DFT results

r²SCAN predicts that the BiLa2O2 (103) surface (I4/mmm) has a surface energy of 0.7 J/m².
r²SCAN gives CuEr3Ni3 (Cmcm) a formation energy of -0.4 eV per atom.
r²SCAN+rVV10 predicts that the W7Zr (312) surface (P4/mmm) has a work function of 4.1 eV.
G0W0 from r²SCAN predicts that Mo3V (Fm-3m) has a lifetime of electrons at 2 eV by G0W0 of 12.4 fs, an inelastic mean free path of electrons at 2 eV by G0W0 of 5.3 nm, an inelastic mean free path of electrons at 5 eV by G0W0 of 1.4 nm, a lifetime of holes at 2 eV by G0W0 of 8.6 fs and an inelastic mean free path of holes at 2 eV by G0W0 of 3.3 nm.
Experimentally, NaVO3 (C2/c) has a density of 2.91 g/cm³ (α, monoclinic, single crystal, calculated from measured cell, X-ray density). r²SCAN predicts that α-sodium metavanadate has a density of 2.92 g/cm³, an energy above competing phases of -45 meV/atom and a cohesive energy of 5.36 eV/atom.
r²SCAN, quasi-harmonic to first order predicts that MAX-phase CGaTi2 has a mean linear thermal expansion at 300 K by r2SCAN of 7.3 10⁻⁶/K, a mean linear thermal expansion from 300 to 1000 K by r2SCAN of 8.34 10⁻⁶/K, a mean Grüneisen parameter at 300 K by r2SCAN of 1.32 and a thermal pressure coefficient at 300 K by r2SCAN of 3.23 MPa/K.
r²SCAN+rVV10 gives Ag3RbTe2 (C2/m) a density of 6.55 g/cm³, an energy above competing phases of -19 meV/atom and a cohesive energy of 3.01 eV/atom.
r²SCAN gives AuCa3Pd (P21/c) a volume of 27 Å³ per atom.